Computed values

With rev-vdW-DF2, we obtain for SiH4 adsorbate on tetragonal WSi2(112) (Si termination) precovered with CH3 at 4.8 nm⁻² (in-plane cell area 1.24 nm²) a Bader charge on the adsorbate (net) of 0.00 e, a work function change upon adsorption, ΔΦ of 0.00 eV and a harmonic ν_max of the adsorbate of 2180 1/cm.

With r2SCAN+rVV10, we obtain for CoCp(CO)2 on the adsorbate-free Pt(111) surface (undissociated, 0.94 molecules/nm²) (remark: the program warned about an electronic state) a Bader charge on the adsorbate (net, positive for electron loss) of 0.23 e and an adsorption-induced work function change of -1.02 eV.

With rev-vdW-DF2, we obtain for CCHCHCHC adsorbed on Al/Cu-terminated θ-CuAl2(101) a Bader charge on the adsorbate (net) of -3.62 e, a ΔΦ (after minus before adsorption) at one adsorbate per 1.41 nm² of -0.29 eV and a harmonic ν_max of the adsorbate of 3028 1/cm.

Calculations on BCl3 adsorbed on the α-quartz SiO2(0001) surface bearing 9.7 F atoms per nm² (undissociated, 0.70 molecules/nm²) with r2SCAN+rVV10 yield a Bader charge on the adsorbate (net, positive for electron loss) of 0.02 e and an adsorption-induced vacuum level shift of -0.03 eV.

With rev-vdW-DF2, we obtain for RhCl3 on B/Rh(111) at an B precoverage of 23.8 atoms/nm² (in-plane cell area 1.01 nm²) (remark: the surface itself rearranges; the layer rearranges into a lower form than its reference; an adsorbed state may be short-lived; it may split as it lands; the layer has a lower arrangement that the search missed) a Bader charge on the adsorbate (net) of -1.69 e, a work function change upon adsorption, ΔΦ of -0.04 eV and a harmonic ν_max of the adsorbate of 356 1/cm.

Calculations on the cyclic surface species cyclo[CH2CH2CHCHCH] on the mixed silicon/titanium-terminated Ti5Si3(0001) face with rev-vdW-DF2 (remark: the program warned about an electronic state) yield a Bader charge on the adsorbate (net) of -1.24 e, a ΔΦ (after minus before adsorption) at one adsorbate per 1.44 nm² of -0.43 eV and a harmonic ν_max of the adsorbate of 3045 1/cm.

Calculations on HNMe2 adsorbed on Ge(111), with one H on each top Ge atom (undissociated, 0.80 molecules/nm²) with r2SCAN+rVV10 yield a Bader charge on the adsorbate (net, positive for electron loss) of 0.00 e and an adsorption-induced vacuum level shift of -0.28 eV.

Calculations on O3 adsorbed on Ru(0001) precovered with 1.3 dmbd per nm² (1.59 nm² cell, dmbd: 2,3-dimethylbutadiene) with rev-vdW-DF2 (remark: includes a transfer of charge that depends on the cell, and is probably overstated; an adsorbed state may be short-lived; only a state on top of the layer, and a chemisorbed one may have been missed; it may split as it lands) yield a Bader charge on the adsorbate (net) of -0.49 e, a work function change upon adsorption, ΔΦ of 0.96 eV and a harmonic ν_max of the adsorbate of 1025 1/cm.

With r2SCAN+rVV10, we obtain for Zr(NEtMe)4 adsorbed on hydroxylated wurtzite ZnO(0001), with 5.6 bridging OH per nm² (undissociated, 0.69 molecules/nm²) (remark: partly dissociated, with a bond stretched by over 18%; the slab has an unscreened polarization field; a bond of the surface opens) a Bader charge on the adsorbate (net, positive for electron loss) of 0.03 e and an adsorption-induced vacuum level shift of 1.03 eV.

Calculations on Al(CH3CH(CH2)CH3)3Cl adsorbed on the Al-terminated Ni2Al3(10-11) surface with rev-vdW-DF2 yield a Bader charge on the adsorbate (net) of -1.03 e, a ΔΦ (after minus before adsorption) at one adsorbate per 1.93 nm² of 0.11 eV and a harmonic ν_max of the adsorbate of 3017 1/cm.

Calculations on SiH3(NMe2) adsorbed on fluorinated monoclinic ZrO2(001), with 7.5 bridging F per nm² (undissociated, 0.93 molecules/nm²) with r2SCAN+rVV10 yield a Bader charge on the adsorbate (net, positive for electron loss) of 0.12 e and an adsorption-induced vacuum level shift of -0.58 eV.

Calculations on SiH(NMe2)3 adsorbed on GaN(0001), with OH on three in four of the top Ga atoms and H2O on the rest (coverage 0.95 per nm², intact) with r2SCAN+rVV10 (remark: the slab has an unscreened polarization field; the surface is metastable, as it has a lower form) yield a Bader charge on the adsorbate (net, positive for electron loss) of 0.04 e and an adsorption-induced vacuum level shift of -0.48 eV.

Calculations on SiH3(NMe2) adsorbed on 4H-SiC(000-1), with one H on each top C atom (undissociated, 1.02 molecules/nm²) with r2SCAN+rVV10 yield a Bader charge on the adsorbate (net, positive for electron loss) of 0.00 e and an adsorption-induced vacuum level shift of -0.08 eV.

With rev-vdW-DF2, we obtain for Ti(N(CH3)2)2Cl2 adsorbed on Al-terminated Al3Ti(110) precovered with 8.6 Cl per nm² (in-plane cell area 1.4 nm²) (remark: the surface itself rearranges; may include a further rebuilding of the surface; the layer is metastable) a Bader charge on the adsorbate (net) of 0.01 e, a work function change upon adsorption, ΔΦ of 0.47 eV and a harmonic ν_max of the adsorbate of 3023 1/cm.

Calculations on SiF2CH3 on the Si-terminated ZrSi2(021) surface (axes c < a < b) with rev-vdW-DF2 yield a Bader charge on the adsorbate (net) of -0.28 e, a ΔΦ (after minus before adsorption) at one adsorbate per 0.92 nm² of -0.34 eV and a harmonic ν_max of the adsorbate of 3025 1/cm.

With rev-vdW-DF2, we obtain for the Ta(CH3)3Cl2 adsorbate on the aluminum-terminated (110) face of Al3Ta already covered by 17.2 additional aluminum atoms per square nanometer (in-plane cell area 1.4 nm²) a Bader charge on the adsorbate (net) of -0.14 e, a work function change upon adsorption, ΔΦ of -0.09 eV and a harmonic ν_max of the adsorbate of 3034 1/cm.

Calculations on RhCl3* on Si-terminated RhSi(011) (MnP prototype, b < a < c) at a preadsorbed I coverage of 8.2 nm⁻² (in-plane cell area 1.58 nm²) with rev-vdW-DF2 (remark: the layer rearranges into a higher form than its reference, and a lower one may exist) yield a Bader charge on the adsorbate (net) of -1.44 e, a work function change upon adsorption, ΔΦ of 0.16 eV and a harmonic ν_max of the adsorbate of 353 1/cm.

Calculations on Hf(NMe2)4 adsorbed on bare tetragonal SrTiO3(001), SrO-ended (undissociated, 0.83 molecules/nm²) with r2SCAN+rVV10 (remark: the real surface's reconstruction is left out) yield a Bader charge on the adsorbate (net, positive for electron loss) of -0.30 e and an adsorption-induced vacuum level shift of 0.98 eV.

Calculations on Cu(100) with adsorbed NF3 and no other surface species or termination layer (undissociated, 0.99 molecules/nm²) with r2SCAN+rVV10 (remark: at best metastable, as a reacted form is lower in r2SCAN+rVV10) yield a Bader charge on the adsorbate (net, positive for electron loss) of -0.05 e and an adsorption-induced work function change of -0.21 eV.

With r2SCAN+rVV10, we obtain for ZnEt2 adsorbed on bare WC(0001), ending in W (undissociated, 1.14 molecules/nm²) (remark: at best metastable, as a reacted form is lower in r2SCAN+rVV10) a Bader charge on the adsorbate (net, positive for electron loss) of -0.35 e and an adsorption-induced work function change of -0.72 eV.

Calculations on CH3CCHC(CH3)O adsorbed on Al/Ru-terminated RuAl(110) with rev-vdW-DF2 yield a Bader charge on the adsorbate (net) of -1.23 e, a ΔΦ (after minus before adsorption) at one adsorbate per 1.01 nm² of -0.67 eV and a harmonic ν_max of the adsorbate of 3033 1/cm.

Calculations on atomic I adsorbed on Ni/Si-terminated NiSi(111) precovered with 1.9 dmap per nm² (1.54 nm² cell, dmap: 1-dimethylamino-2-propoxide) with rev-vdW-DF2 (remark: the layer has a lower arrangement that the search missed) yield a Bader charge on the adsorbate (net) of -0.48 e, a work function change upon adsorption, ΔΦ of 0.75 eV and a harmonic ν_max of the adsorbate of 115 1/cm.

Calculations on Co(acac)3 adsorbed on Si-terminated CoSi2(111) precovered with 2.0 N(CH3)2 per nm² (1.49 nm² cell, acac: acetylacetonate) with rev-vdW-DF2 yield a Bader charge on the adsorbate (net) of -0.06 e, a work function change upon adsorption, ΔΦ of -0.13 eV and a harmonic ν_max of the adsorbate of 3111 1/cm.

Calculations on COOH adsorbed on (111)-oriented iridium after prior adsorption of 1.9 C₅H₅ groups per nm² (in-plane cell area 1.61 nm²) with rev-vdW-DF2 (remark: the layer has a lower arrangement that the search missed) yield a Bader charge on the adsorbate (net) of -0.35 e, a work function change upon adsorption, ΔΦ of 0.11 eV and a harmonic ν_max of the adsorbate of 3508 1/cm.